First-principles data

At the r2SCAN level, CuRhTe₂ [P-3m1] shows a formation enthalpy of -0.2 eV atom⁻¹.

According to r2SCAN, double perovskite Sr₂YBiO₆ has a formation enthalpy of -2.7 eV atom⁻¹.

In the lab, Zn2SiO4 (trigonal, R-3) shows a formation enthalpy of -1642 kJ/mol. At the r2SCAN level, zinc silicate (Zn₂SiO₄) [Fddd] shows a formation enthalpy of -2.2 eV atom⁻¹.

According to r2SCAN, Cu₃₇Ga₉Si₆ [R3m] has a formation enthalpy of -0.1 eV atom⁻¹.

According to r²SCAN+U, BaNd2CuO5 [Pnma] has a formation enthalpy of -2.9 eV atom⁻¹.

According to HSE06, CsZnAuTe₂ [Cmme] has a formation enthalpy of -0.7 eV atom⁻¹.

At the HSE06 level, Th₃As₄ [Pnma] shows a formation enthalpy of -1.4 eV atom⁻¹.

At the r²SCAN+U level, KBa₂CoO₄(O₂) [Ibam] shows a formation enthalpy of -1.8 eV atom⁻¹.

According to r²SCAN+rVV10, CdGe₆Te₇ [Cm] has a formation enthalpy of -0.1 eV atom⁻¹.

At the r²SCANh level, LiTiOF₃ [Pc] shows a formation enthalpy of -3.5 eV atom⁻¹.

At the r2SCAN level, pyrochlore gadolinium stannate shows a formation enthalpy of -2.8 eV atom⁻¹.

In the lab, Na2Ti3O7 (P21/m) shows a formation enthalpy of -3489.5 kJ/mol (298 K). At the r²SCAN+U level, Na2Ti3O7 [P21/m] shows a formation enthalpy of -3.0 eV atom⁻¹.

At the HSE06 level, Ta₂O₃Cl₃ [Pmmm] shows a formation enthalpy of -2.2 eV atom⁻¹.

At the r2SCAN level, Na2Au2Zn [I4/mmm] shows a formation enthalpy of -0.1 eV atom⁻¹.

At the r2SCAN level, Ti₂B₂C [P6₃/mmc] shows a formation enthalpy of -1.0 eV atom⁻¹.

According to r2SCAN, YTaIr₂Sb₂ [Pmm2] has a formation enthalpy of -0.8 eV atom⁻¹.

At the HSEsol level, hafnium pyrophosphate (HfP₂O₇) [P2₁/c] shows a formation enthalpy of -2.9 eV atom⁻¹.

At the revTPSS level, Zr₂Fe₃Al [R-3m] shows a formation enthalpy of -0.4 eV atom⁻¹.

According to r²SCAN+rVV10, Ga₃AlSb₄ [I-42m] has a formation enthalpy of -0.2 eV atom⁻¹.

At the r2SCAN level, PtInTaO₆ [P4₂nm] shows a formation enthalpy of -1.9 eV atom⁻¹.

Experimentally, WTe2 (Pmn21) has a formation enthalpy of -38 kJ/mol, or -0.131 eV/atom (single crystal, 298.15 K, fluorine combustion calorimetry). According to HSE06+D3, tungsten telluride (WTe₂) [P6₃/mmc] has a formation enthalpy of -0.1 eV atom⁻¹.

At the r2SCAN level, TaV₅C₄ [C2/m] shows a formation enthalpy of -0.5 eV atom⁻¹.

At the r2SCAN level, CaMnSiS₄ [C2/c] shows a formation enthalpy of -1.3 eV atom⁻¹.

According to r²SCAN+rVV10, Bi3Sb6Te [R3m] has a formation enthalpy of 0.0 eV atom⁻¹.

At the HSE06+D3 level, Ga₂SeS₂ [R3m] shows a formation enthalpy of -0.7 eV atom⁻¹.

At the r2SCAN level, Li₆Al₅NbO₁₂ [R3m] shows a formation enthalpy of -2.9 eV atom⁻¹.

According to r²SCAN+rVV10, CaPb₄Te₅ [I4/mmm] has a formation enthalpy of -0.8 eV atom⁻¹.

According to r²SCAN+rVV10, In₃Se₄ [P1] has a formation enthalpy of -0.7 eV atom⁻¹.

According to r2SCAN, Y₂MgHfO₆ [P2₁/c] has a formation enthalpy of -3.7 eV atom⁻¹.

According to r2SCAN, La7Ti8O24 [R32] has a formation enthalpy of -3.6 eV atom⁻¹.

At the HSE06+D3 level, Sb2OSeS [P-1] shows a formation enthalpy of -0.6 eV atom⁻¹.

According to r2SCAN, SrSiTeO₆ [P312] has a formation enthalpy of -2.3 eV atom⁻¹.